Calculated properties

inward diffusion of Cl at the Ni-terminated δ-Ni2Si(100) surface, axes b < a < c, 1.9 Cl atoms/nm², from its most stable site on the surface to that 2.15 to 4.3 Å deep by r2SCAN+rVV10 + harmonic transition-state theory on rescaled rev-vdW-DF2 geometries and vibrations (remark: not checked against measurements; a whole plane shifted sideways, so it may depend on the slab's size; the saddle leads to a state with a displaced host atom) → base-10 logarithm of the rate constant in s⁻¹ at 200 °C -75.2, base-10 logarithm of the rate constant in s⁻¹ at 300 °C -60.0, base-10 logarithm of the rate constant in s⁻¹ at 400 °C -49.2
Al3O3N in the amorphous state, reaction Al-O + H2 → Al-H + H-O of one molecule with one Al-O bond, at one 1.78 Å bond picked for a low product, with the attacked Al bonded to 4 O and 1 N, and the leaving O to 3 Al at angles of 131° and 134° to the bond by transition-state theory on r2SCAN+rVV10 (remark: not checked against measurements; a learned potential made the glass; other bonds change too; the search is unsure in glasses with a metal; rough, as the saddle's unstable mode wasn't resolved; the attacked bond doesn't fully break; no tunnelling or back reaction) → log₁₀ k (k in s⁻¹, from the reactant complex, 400 °C) 5.3, log₁₀ k_eff (effective rate per bond in s⁻¹, equilibrium with 1 bar gas, 400 °C) -7.4, log₁₀ k (k in s⁻¹, from the reactant complex, 900 °C) 8.3, log₁₀ k_eff (effective rate per bond in s⁻¹, equilibrium with 1 bar gas, 900 °C) -1.6
amorphous Si36F8O68 representing fluorosilicate glass (SiOF) with 7 at.% F, reaction Si-O + H2S → Si-SH + H-O of one molecule with one Si-O bond, at one 1.59 Å bond picked as typical, with the attacked Si bonded to 1 F and 3 O, and the leaving O to 2 Si at an angle of 153° to the bond by transition-state theory on r2SCAN+rVV10 (remark: not checked against measurements; the glass is a bond-switching model; may be several orders of magnitude too high; rough, as the saddle's unstable mode wasn't resolved; the attacked bond doesn't fully break; no tunnelling or back reaction) → log₁₀ k (k in s⁻¹, from the reactant complex, 25 °C) -27.9, log₁₀ k_eff (effective rate per bond in s⁻¹, equilibrium with 1 bar gas, 25 °C) -31.2
F migration (inward) at ZrSi2(021) (Si termination), axes c < a < b, weakest-bound atom of a 4.9 F atoms/nm² adlayer (3 per cell), others kept on the surface, from its most stable surface site to its most stable site within 2.58 Å below the surface by BEEF-vdW + harmonic transition-state theory on rescaled rev-vdW-DF2 geometries and vibrations (remark: not checked against measurements; the saddle leads to a state with another adatom moved) → base-10 logarithm of the rate constant in s⁻¹ at 200 °C -26.9, base-10 logarithm of the rate constant in s⁻¹ at 300 °C -20.1, base-10 logarithm of the rate constant in s⁻¹ at 400 °C -15.3
outward diffusion of N at the stepped Ir(211) surface, the most weakly bound atom of an adsorbed layer of 9.6 N atoms/nm² (7 per cell), with the others left on the surface, from its most stable site 2.15 to 4.3 Å deep to that up to 2.15 Å deep by rev-vdW-DF2 + harmonic transition-state theory (remark: not checked against measurements) → base-10 logarithm of the rate constant in s⁻¹ at 200 °C -2.0, base-10 logarithm of the rate constant in s⁻¹ at 300 °C 0.7, base-10 logarithm of the rate constant in s⁻¹ at 400 °C 2.5
the gas-phase reaction Nb((CH3)3CN)(N(CH3)2)3 → NbH((CH3)3CN)(N(CH3)2)2 + CH3NCH2 by transition-state theory on CCSD(T)//PBE0-D3(BJ) with Lindemann falloff (remark: the same calculation in ωB97M-V missed its lab check on main-group rates; the saddle lies below the separated products) → log10 of the rate constant in s⁻¹ at 300 °C in 100 Pa of N2 -2.8
porous organosilicate glass (SiCOH) with a CH3:Si ratio of 2:3 (Si27C18O45H54 model), reaction Si-CH3 + H2S → Si-SH + CH4 of one molecule with one Si-CH3 bond, at one 1.84 Å bond picked as typical, with the attacked Si bonded to O at 1.62, O at 1.62, O at 1.64 and C at 1.84 Å, and the leaving C to H at 1.09, H at 1.09, H at 1.09 and Si at 1.84 Å at angles of 111°, 111° and 111° to the bond by transition-state theory on r2SCAN+rVV10 (remark: not checked against measurements; the glass is a bond-switching model; may be several orders of magnitude too high; no tunnelling or back reaction) → log₁₀ k (k in s⁻¹, from the reactant complex, 25 °C) -30.7, log₁₀ k_eff (effective rate per bond in s⁻¹, equilibrium with 1 bar gas, 25 °C) -32.7
outward diffusion of N at the Ru(10-11) surface, the most weakly bound atom of an adsorbed layer of 10.6 N atoms/nm² (7 per cell), with the others left on the surface, from its most stable site up to 2.15 Å deep to that on the surface by r2SCAN+rVV10 + harmonic transition-state theory on rescaled rev-vdW-DF2 geometries and vibrations (remark: not checked against measurements; the highest saddle may be that of a move along the surface) → base-10 logarithm of the rate constant in s⁻¹ at 200 °C -0.1, base-10 logarithm of the rate constant in s⁻¹ at 300 °C 2.2, base-10 logarithm of the rate constant in s⁻¹ at 400 °C 3.9
inward diffusion of O at the Rh(111) surface, the most weakly bound atom of an adsorbed layer of 14.2 O atoms/nm² (8 per cell), with the others left on the surface, from its most stable site on the surface to that up to 2.15 Å deep by BEEF-vdW + harmonic transition-state theory on rescaled rev-vdW-DF2 geometries and vibrations (remark: not checked against measurements; the saddle leads to a state with a displaced host atom) → base-10 logarithm of the rate constant in s⁻¹ at 200 °C -11.4, base-10 logarithm of the rate constant in s⁻¹ at 300 °C -7.0, base-10 logarithm of the rate constant in s⁻¹ at 400 °C -4.0
F migration toward the Al/Ir-terminated (110) face of IrAl from just beneath it, least strongly bound atom of the F adlayer (5.9 nm⁻², 3 per cell), from its lowest-energy site within 2.15 Å below the surface to its lowest-energy adsorption site, other adatoms remaining on the surface by RPBE + harmonic transition-state theory on rescaled rev-vdW-DF2 geometries and vibrations (remark: not checked against measurements; a whole plane shifted sideways, so it may depend on the slab's size; the saddle leads to a state with another adatom moved) → base-10 logarithm of the rate constant in s⁻¹ at 200 °C 12.5, base-10 logarithm of the rate constant in s⁻¹ at 300 °C 12.6, base-10 logarithm of the rate constant in s⁻¹ at 400 °C 12.6
inward diffusion of N at the Mo(100) surface, 1.3 N atoms/nm², from its most stable site on the surface to that up to 2.15 Å deep by r2SCAN+rVV10 + harmonic transition-state theory on rescaled rev-vdW-DF2 geometries and vibrations (remark: the same calculation in rev-vdW-DF2 missed its lab check; run without spin, though it may be magnetic) → base-10 logarithm of the rate constant in s⁻¹ at 200 °C -31.5, base-10 logarithm of the rate constant in s⁻¹ at 300 °C -23.8, base-10 logarithm of the rate constant in s⁻¹ at 400 °C -18.3
inward diffusion of O at the Ni/Si-terminated NiSi(010) surface, axes b < a < c, 1.7 O atoms/nm², from its most stable site on the surface to that up to 2.15 Å deep by RPBE + harmonic transition-state theory on rescaled rev-vdW-DF2 geometries and vibrations (remark: not checked against measurements; a whole plane shifted sideways, so it may depend on the slab's size; a lower route may have been missed; rough, as the saddle is mainly a motion of other atoms) → base-10 logarithm of the rate constant in s⁻¹ at 200 °C -24.8, base-10 logarithm of the rate constant in s⁻¹ at 300 °C -18.2, base-10 logarithm of the rate constant in s⁻¹ at 400 °C -13.6
outward diffusion of F at the Si-terminated TaSi2(10-12) surface, the most weakly bound atom of an adsorbed layer of 9.8 F atoms/nm² (10 per cell), with the others left on the surface, from its most stable site up to 2.15 Å deep to that on the surface by RPBE + harmonic transition-state theory on rescaled rev-vdW-DF2 geometries and vibrations (remark: not checked against measurements; the layer reconstructs the surface, and other reconstructions may be lower; metastable, as a structure with a displaced host atom lies over 1 eV lower; the saddle leads to a state with another adatom moved) → base-10 logarithm of the rate constant in s⁻¹ at 200 °C 11.5, base-10 logarithm of the rate constant in s⁻¹ at 300 °C 11.8, base-10 logarithm of the rate constant in s⁻¹ at 400 °C 11.9
outward diffusion of H at the TiN(100) surface, the most weakly bound atom of an adsorbed layer of 9.8 H atoms/nm² (7 per cell), with the others left on the surface, from its most stable site 2.15 to 4.3 Å deep to that up to 2.15 Å deep, no tunneling by r2SCAN+rVV10 + harmonic transition-state theory on rescaled rev-vdW-DF2 geometries and vibrations (remark: not checked against measurements) → base-10 logarithm of the rate constant in s⁻¹ at 200 °C 8.6, base-10 logarithm of the rate constant in s⁻¹ at 300 °C 9.4, base-10 logarithm of the rate constant in s⁻¹ at 400 °C 10.0
bulkward diffusion of F at tetragonal-phase MoSi2(110) (Mo/Si termination), the most weakly bound atom of an adsorbed layer of 5.6 F atoms/nm² (3 per cell), with the others left on the surface, from its most stable site on the surface to that 2.15 to 4.3 Å deep by BEEF-vdW + harmonic transition-state theory on rescaled rev-vdW-DF2 geometries and vibrations (remark: not checked against measurements; a lower route may have been missed; rough, as the saddle is mainly a motion of other atoms; the saddle leads to a state with a displaced host atom) → base-10 logarithm of the rate constant in s⁻¹ at 200 °C -44.3, base-10 logarithm of the rate constant in s⁻¹ at 300 °C -34.5, base-10 logarithm of the rate constant in s⁻¹ at 400 °C -27.6
diffusion of subsurface O toward the Si-terminated PtSi(011) surface, axis convention b < a < c, θ(O) = 1.3 nm⁻², hop from the preferred site 0–2.37 Å deep to the preferred adsorption site by r2SCAN+rVV10 + harmonic transition-state theory on rescaled rev-vdW-DF2 geometries and vibrations (remark: not checked against measurements; metastable, as a structure with a displaced host atom lies lower; the saddle leads to a state with a displaced host atom) → base-10 logarithm of the rate constant in s⁻¹ at 200 °C 0.2, base-10 logarithm of the rate constant in s⁻¹ at 300 °C 2.4, base-10 logarithm of the rate constant in s⁻¹ at 400 °C 4.0
amorphous As2Se3, reaction As-Se + H2 → As-H + H-Se of one molecule with one As-Se bond, at one 2.42 Å bond picked as typical, with the attacked As bonded to 3 Se, and the leaving Se to 2 As at an angle of 91° to the bond by transition-state theory on r2SCAN+rVV10 (remark: not checked against measurements; a learned potential made the glass; may be several orders of magnitude too high; the attacked bond doesn't fully break; no tunnelling or back reaction) → log₁₀ k (k in s⁻¹, from the reactant complex, 25 °C) -15.3, log₁₀ k_eff (effective rate per bond in s⁻¹, equilibrium with 1 bar gas, 25 °C) -22.0
C migration (inward) at ScSi(010) (Sc termination), axes c < a < b, 1.7 C atoms/nm², from its most stable site up to 2.15 Å deep to that 2.15 to 4.3 Å deep by BEEF-vdW + harmonic transition-state theory on rescaled rev-vdW-DF2 geometries and vibrations (remark: not checked against measurements; a host atom moved far off its site) → base-10 logarithm of the rate constant in s⁻¹ at 200 °C -4.7, base-10 logarithm of the rate constant in s⁻¹ at 300 °C -1.7, base-10 logarithm of the rate constant in s⁻¹ at 400 °C 0.4
near-surface diffusion of N deeper into Si/Ti-terminated TiSi(210), axes b < c < a, the most weakly bound atom of an adsorbed layer of 5.1 N atoms/nm² (5 per cell), with the others left on the surface, from its most stable site on the surface to that up to 2.15 Å deep by rev-vdW-DF2 + harmonic transition-state theory (remark: not checked against measurements) → base-10 logarithm of the rate constant in s⁻¹ at 200 °C 0.7, base-10 logarithm of the rate constant in s⁻¹ at 300 °C 2.8, base-10 logarithm of the rate constant in s⁻¹ at 400 °C 4.3
inward diffusion of Cl at the Al/Ru-terminated RuAl(110) surface, 1.3 Cl atoms/nm², from its most stable site on the surface to that 2.15 to 4.3 Å deep by r2SCAN+rVV10 + harmonic transition-state theory on rescaled rev-vdW-DF2 geometries and vibrations (remark: not checked against measurements; the slab may have a lower magnetic state; the saddle leads to a state with a displaced host atom) → base-10 logarithm of the rate constant in s⁻¹ at 200 °C -65.1, base-10 logarithm of the rate constant in s⁻¹ at 300 °C -51.7, base-10 logarithm of the rate constant in s⁻¹ at 400 °C -42.2
amorphous SiBCN containing 8 atomic percent hydrogen (modeled as Si28B24N54C8H10), reaction B-N + CH3OH → B-OCH3 + H-N of one molecule with one B-N bond, one bond picked for low ETS, r = 1.46 Å, attacked B coordination: 2 N + 1 C, leaving N coordination: 1 B + 2 Si at 109°/114° to the bond by transition-state theory on r2SCAN+rVV10 (remark: not checked against measurements; the glass is a bond-switching model; this glass's gap and easiest reactions may be those of defects; the attacked bond doesn't fully break; no tunnelling or back reaction) → log₁₀ k (k in s⁻¹, from the reactant complex, 400 °C) 7.9, log₁₀ k_eff (effective rate per bond in s⁻¹, equilibrium with 1 bar gas, 400 °C) 3.7, log₁₀ k (k in s⁻¹, from the reactant complex, 900 °C) 10.0, log₁₀ k_eff (effective rate per bond in s⁻¹, equilibrium with 1 bar gas, 900 °C) 3.9
diffusion of subsurface P toward the Si-terminated NbSi2(10-12) surface, initial state: most stable subsurface site down to 2.15 Å, final state: most stable surface site, 1.0 P atoms nm⁻² by rev-vdW-DF2 + harmonic transition-state theory (remark: not checked against measurements; a host atom moved far off its site; metastable, as a structure with a displaced host atom lies over 1 eV lower; the saddle leads to a state with a displaced host atom; almost no barrier, so only a formal rate) → base-10 logarithm of the rate constant in s⁻¹ at 200 °C 12.6, base-10 logarithm of the rate constant in s⁻¹ at 300 °C 12.6, base-10 logarithm of the rate constant in s⁻¹ at 400 °C 12.6
amorphous GeSe2, reaction Ge-Se + H2S → Ge-SH + H-Se of one molecule with one Ge-Se bond, at one 2.38 Å bond picked for a low product, with the attacked Ge bonded to 4 Se, and the leaving Se to 2 Ge at an angle of 81° to the bond by transition-state theory on r2SCAN+rVV10 (remark: not checked against measurements; a learned potential made the glass; may be several orders of magnitude too high; no tunnelling or back reaction) → log₁₀ k (k in s⁻¹, from the reactant complex, 25 °C) -9.1, log₁₀ k_eff (effective rate per bond in s⁻¹, equilibrium with 1 bar gas, 25 °C) -9.8
outward diffusion of H at the Si/Ti-terminated Ti5Si3(0001) surface, 2.1 H atoms/nm², from its most stable site 2.15 to 4.3 Å deep to that up to 2.15 Å deep, no tunneling by rev-vdW-DF2 + harmonic transition-state theory (remark: not checked against measurements) → base-10 logarithm of the rate constant in s⁻¹ at 200 °C 7.9, base-10 logarithm of the rate constant in s⁻¹ at 300 °C 8.8, base-10 logarithm of the rate constant in s⁻¹ at 400 °C 9.4
La2Hf2O7 in the amorphous state, reaction Hf-O + H2 → Hf-H + H-O of one molecule with one Hf-O bond, at one 1.98 Å bond chosen for a low-energy saddle point, where the Hf under attack has 6 O neighbours and the leaving O has 1 Hf and 2 La, its other bonds lying at 106° and 128° to this one by transition-state theory on r2SCAN+rVV10 (remark: not checked against measurements; a learned potential made the glass; other bonds change too; the search is unsure in glasses with a metal; rough, as the saddle's unstable mode wasn't resolved; the attacked bond doesn't fully break; no tunnelling or back reaction) → log₁₀ k (k in s⁻¹, from the reactant complex, 400 °C) 7.3, log₁₀ k (k in s⁻¹, from the reactant complex, 900 °C) 9.3
inward diffusive transport of fluorine at the aluminum termination of θ-CuAl2(001), 1.4 × 10¹⁴ F atoms/cm², migration from the most favorable site no deeper than 2.15 Å to the most favorable one 2.15–5 Å deep by BEEF-vdW + harmonic transition-state theory on rescaled rev-vdW-DF2 geometries and vibrations (remark: not checked against measurements) → base-10 logarithm of the rate constant in s⁻¹ at 200 °C 7.8, base-10 logarithm of the rate constant in s⁻¹ at 300 °C 8.7, base-10 logarithm of the rate constant in s⁻¹ at 400 °C 9.3
MgSiO3 in the amorphous state, reaction Mg-O + NH3 → Mg-NH2 + H-O of one molecule with one Mg-O bond, at a representative 2.19 Å Mg–O bond, with the attacked Mg coordinated by 6 O, and the leaving O by 1 Si and 3 Mg at 90°, 90° and 99° to that bond by transition-state theory on r2SCAN+rVV10 (remark: not checked against measurements; a learned potential made the glass; other bonds change too; the search is unsure in glasses with a metal; includes the molecule's move from another atom, where it may react more easily; leaves out any barrier to the bond's final parting; a higher saddle may lie on the way; no tunnelling or back reaction) → log₁₀ k (k in s⁻¹, from the reactant complex, 400 °C) -7.4, log₁₀ k (k in s⁻¹, from the reactant complex, 900 °C) 1.4
inward transport of B at the Si-terminated RhSi(011) surface (MnP structure type), lattice parameters ordered b < a < c, 1.3 atoms nm⁻² B, B moving from its lowest-energy site at 0–2.15 Å depth to its lowest-energy site at 2.15–4.3 Å depth by BEEF-vdW + harmonic transition-state theory on rescaled rev-vdW-DF2 geometries and vibrations (remark: not checked against measurements; metastable, as a structure with a displaced host atom lies lower) → base-10 logarithm of the rate constant in s⁻¹ at 200 °C -1.6, base-10 logarithm of the rate constant in s⁻¹ at 300 °C 0.9, base-10 logarithm of the rate constant in s⁻¹ at 400 °C 2.7
amorphous SiOC (9 at.% C, no H, modeled as Si42C10O64), reaction Si-C + HBr → Si-Br + H-C of one molecule with one Si-C bond, for one 1.97 Å bond picked to give a low-energy transition state, where C bonded to 4 Si (at 84°, 104° and 129° to the bond) is displaced from Si bonded to 2 O and 2 C by transition-state theory on r2SCAN+rVV10 (remark: not checked against measurements; the glass is a bond-switching model; may be several orders of magnitude too high; no tunnelling or back reaction) → log₁₀ k (k in s⁻¹, from the reactant complex, 25 °C) -10.1, log₁₀ k_eff (effective rate per bond in s⁻¹, equilibrium with 1 bar gas, 25 °C) -13.5
inward diffusion of N at the Al-terminated Al3Ta(110) surface, 1.4 N atoms/nm², from its most stable site up to 2.15 Å deep to that 2.15 to 5 Å deep by BEEF-vdW + harmonic transition-state theory on rescaled rev-vdW-DF2 geometries and vibrations (remark: not checked against measurements) → base-10 logarithm of the rate constant in s⁻¹ at 200 °C 0.2, base-10 logarithm of the rate constant in s⁻¹ at 300 °C 2.4, base-10 logarithm of the rate constant in s⁻¹ at 400 °C 3.9
outward hopping of atomic H at the Pd(111) facet, adsorbed H at 15.1 nm⁻² (9/cell), least-bound atom only, rest left on the surface, outward from its best site 2.15–4.3 Å into the slab to its best site in the top 2.15 Å, tunnelling omitted by RPBE + harmonic transition-state theory on rescaled rev-vdW-DF2 geometries and vibrations (remark: not checked against measurements) → base-10 logarithm of the rate constant in s⁻¹ at 200 °C 9.9, base-10 logarithm of the rate constant in s⁻¹ at 300 °C 10.3, base-10 logarithm of the rate constant in s⁻¹ at 400 °C 10.5
outward diffusion of B at the Al-terminated γ-TiAl(110) surface, indices of the four-atom cell, 1.5 B atoms/nm², from its most stable site 2.15 to 5 Å deep to that up to 2.15 Å deep by r2SCAN+rVV10 + harmonic transition-state theory on rescaled rev-vdW-DF2 geometries and vibrations (remark: not checked against measurements; the slab may have a lower magnetic state; a whole plane shifted sideways, so it may depend on the slab's size) → base-10 logarithm of the rate constant in s⁻¹ at 200 °C -9.5, base-10 logarithm of the rate constant in s⁻¹ at 300 °C -5.6, base-10 logarithm of the rate constant in s⁻¹ at 400 °C -2.8